Relaxed structures from a DFT study of an adlayer of SiH on Rh(100)

They can include metastable forms and reference structures, such as a clean host or a free molecule. Learned potentials proposed many of the starting structures, and made any amorphous part.

A slab (H19Rh80Si19), relaxed in rev-vdW-DF2 with the first 48 atoms held:
118
Lattice="10.7803 0 0 0 10.7803 0 0 0 25" pbc="T T F"
Rh 0 0 6
Rh 2.695 0 6
Rh 5.39 0 6
Rh 8.085 0 6
Rh 0 2.695 6
Rh 2.695 2.695 6
Rh 5.39 2.695 6
Rh 8.085 2.695 6
Rh 0 5.39 6
Rh 2.695 5.39 6
Rh 5.39 5.39 6
Rh 8.085 5.39 6
Rh 0 8.085 6
Rh 2.695 8.085 6
Rh 5.39 8.085 6
Rh 8.085 8.085 6
Rh 1.347 1.347 7.906
Rh 4.043 1.347 7.906
Rh 6.738 1.347 7.906
Rh 9.433 1.347 7.906
Rh 1.347 4.043 7.906
Rh 4.043 4.043 7.906
Rh 6.738 4.043 7.906
Rh 9.433 4.043 7.906
Rh 1.347 6.738 7.906
Rh 4.043 6.738 7.906
Rh 6.738 6.738 7.906
Rh 9.433 6.738 7.906
Rh 1.347 9.433 7.906
Rh 4.043 9.433 7.906
Rh 6.738 9.433 7.906
Rh 9.433 9.433 7.906
Rh 0 0 9.811
Rh 2.695 0 9.811
Rh 5.39 0 9.811
Rh 8.085 0 9.811
Rh 0 2.695 9.811
Rh 2.695 2.695 9.811
Rh 5.39 2.695 9.811
Rh 8.085 2.695 9.811
Rh 0 5.39 9.811
Rh 2.695 5.39 9.811
Rh 5.39 5.39 9.811
Rh 8.085 5.39 9.811
Rh 0 8.085 9.811
Rh 2.695 8.085 9.811
Rh 5.39 8.085 9.811
Rh 8.085 8.085 9.811
Rh 1.338 1.329 11.691
Rh 4.052 1.329 11.691
Rh 6.749 1.35 11.726
Rh 9.421 1.35 11.725
Rh 1.331 4.04 11.675
Rh 4.059 4.041 11.675
Rh 6.751 4.03 11.713
Rh 9.42 4.029 11.714
Rh 6.738 6.73 11.696
Rh 9.432 6.729 11.696
Rh 1.355 6.765 11.692
Rh 4.035 6.766 11.693
Rh 1.361 9.434 11.715
Rh 4.031 9.434 11.715
Rh 6.74 9.441 11.708
Rh 9.431 9.44 11.707
Rh 2.695 5.379 13.511
Rh 0.02 8.108 13.624
Rh 5.372 8.11 13.626
Rh 2.694 2.681 13.675
Rh 5.416 2.719 13.695
Rh 10.752 2.717 13.7
Rh 8.085 5.33 13.703
Rh 5.394 5.464 13.741
Rh 10.775 5.462 13.74
Rh 8.087 10.719 13.708
Rh 8.086 7.958 13.753
Rh 2.697 10.741 13.77
Rh 5.455 0.049 13.866
Rh 10.72 0.044 13.856
Rh 8.083 2.585 14.043
Rh 2.696 7.912 14.154
Si 1.382 4.139 15.009
Si 4.008 4.139 15.007
Si 1.353 1.397 15.116
Si 4.038 1.401 15.119
Si 6.763 9.296 15.099
Si 9.41 9.298 15.097
Si 6.685 4.159 15.2
Si 9.482 4.159 15.2
Si 1.31 9.452 15.174
Si 4.082 9.453 15.176
Si 6.681 1.38 15.542
Si 9.492 1.383 15.537
Si 0.742 6.809 15.464
Si 4.656 6.811 15.468
Si 8.089 6.611 15.656
H 1.529 4.026 16.483
H 3.86 4.028 16.482
H 7.027 0.393 16.637
H 9.184 0.386 16.633
H 1.48 1.417 16.607
H 3.904 1.423 16.609
H 6.958 6.55 16.63
H 9.221 6.557 16.629
Si 2.698 6.67 16.602
H 6.739 9.176 16.591
H 9.436 9.175 16.589
H 0.005 7.304 16.686
H 5.396 7.304 16.689
H 1.223 9.578 16.663
H 4.166 9.578 16.666
Si 6.309 3.124 17.246
Si 9.852 3.128 17.247
H 2.695 7.759 17.66
H 0.372 3.295 17.973
H 5.009 3.294 17.972
Si 8.08 3.167 18.736
H 8.083 1.96 19.623
H 8.078 4.401 19.585

A slab (H19Rh80Si19), relaxed in rev-vdW-DF2 with the first 48 atoms held:
118
Lattice="10.7803 0 0 0 10.7803 0 0 0 25" pbc="T T F"
Rh 0 0 6
Rh 2.695 0 6
Rh 5.39 0 6
Rh 8.085 0 6
Rh 0 2.695 6
Rh 2.695 2.695 6
Rh 5.39 2.695 6
Rh 8.085 2.695 6
Rh 0 5.39 6
Rh 2.695 5.39 6
Rh 5.39 5.39 6
Rh 8.085 5.39 6
Rh 0 8.085 6
Rh 2.695 8.085 6
Rh 5.39 8.085 6
Rh 8.085 8.085 6
Rh 1.347 1.347 7.906
Rh 4.043 1.347 7.906
Rh 6.738 1.347 7.906
Rh 9.433 1.347 7.906
Rh 1.347 4.043 7.906
Rh 4.043 4.043 7.906
Rh 6.738 4.043 7.906
Rh 9.433 4.043 7.906
Rh 1.347 6.738 7.906
Rh 4.043 6.738 7.906
Rh 6.738 6.738 7.906
Rh 9.433 6.738 7.906
Rh 1.347 9.433 7.906
Rh 4.043 9.433 7.906
Rh 6.738 9.433 7.906
Rh 9.433 9.433 7.906
Rh 0 0 9.811
Rh 2.695 0 9.811
Rh 5.39 0 9.811
Rh 8.085 0 9.811
Rh 0 2.695 9.811
Rh 2.695 2.695 9.811
Rh 5.39 2.695 9.811
Rh 8.085 2.695 9.811
Rh 0 5.39 9.811
Rh 2.695 5.39 9.811
Rh 5.39 5.39 9.811
Rh 8.085 5.39 9.811
Rh 0 8.085 9.811
Rh 2.695 8.085 9.811
Rh 5.39 8.085 9.811
Rh 8.085 8.085 9.811
Rh 1.313 1.346 11.72
Rh 4.024 1.339 11.672
Rh 6.732 1.326 11.692
Rh 9.442 1.326 11.728
Rh 1.316 4.059 11.699
Rh 4.035 4.055 11.675
Rh 6.723 4.056 11.682
Rh 9.447 4.053 11.722
Rh 1.332 6.731 11.716
Rh 4.07 6.719 11.677
Rh 6.745 6.736 11.692
Rh 4.065 9.441 11.663
Rh 6.772 9.424 11.706
Rh 1.329 9.451 11.707
Rh 9.437 6.741 11.761
Rh 9.438 9.434 11.761
Rh 2.675 2.732 13.64
Rh 5.323 2.687 13.599
Rh 2.651 5.388 13.607
Rh 8.029 5.374 13.645
Rh 0.076 8.104 13.648
Rh 2.834 8.109 13.597
Rh 5.462 8.061 13.631
Rh 2.689 0.021 13.675
Rh 8.029 2.678 13.695
Rh 5.32 10.716 13.711
Rh 8.075 10.774 13.733
Rh 10.719 2.725 13.806
Rh 5.207 5.375 13.887
Rh 8.276 8.056 13.96
Rh 10.679 5.479 14.151
Rh 10.673 10.713 14.158
Si 6.611 1.309 15.04
Si 6.596 4.011 15.047
Si 1.547 6.84 15.03
Si 1.417 1.384 15.108
Si 1.44 4.044 15.118
Si 6.759 6.705 15.065
Si 1.561 9.379 15.079
Si 6.736 9.416 15.091
Si 9.195 4.068 15.235
Si 9.316 1.472 15.31
Si 4.037 2.59 15.529
Si 4.142 7.776 15.527
Si 4.014 0.335 15.611
Si 4.21 5.59 16.144
Si 9.165 7.865 16.184
Si 10.019 9.967 16.436
H 6.556 1.358 16.54
H 6.549 3.778 16.513
H 1.827 7.112 16.47
H 1.811 9.288 16.548
H 1.538 1.435 16.603
H 1.454 3.85 16.603
H 6.62 6.688 16.552
H 6.592 9.456 16.584
Si 10.342 5.942 16.695
H 4.171 8.73 16.676
H 4.084 3.401 16.785
H 2.926 5.208 16.813
H 3.969 10.484 16.965
H 8.743 10.54 17.067
H 5.205 5.287 17.23
H 8.114 7.899 17.274
H 0.23 10.273 17.513
Si 9.086 1.965 17.608
Si 8.935 4.296 17.558
H 0.747 5.985 17.606
H 7.631 4.929 17.936
H 10.463 1.657 18.146
